Task: estimate the transition-state theory on rev-vdW-DF2//r2SCAN+rVV10 (no better than guessing on published processes) result for the initial uptake of Mo(CO)6 after the inhibitor pyrrole (100 Pa; a layer with a one-molecule gap in each cell wherever it stays) on bare W(110) versus amorphous Si3N4 with 4.3 NH2 and 4.3 NH per nm² (precursor at 10 Pa) (remark: this method missed its lab check on sticking probabilities; first steps on ideal surfaces, not a film's selectivity; one patch of a glass that a learned potential made; the limits are for a further step that takes 1 s or no time; the slab has a lower form; this approach missed its lab check on selectivity; uptake on Si3N4 is rough; uptake on W(110) is rough).
Answer: lower bound on log10(r_uptake on W(110) / r_uptake on Si₃N₄) at 350 °C 2.7 and upper limit of log10(R_W(110)/R_Si₃N₄) for uptake at 350 °C 5.5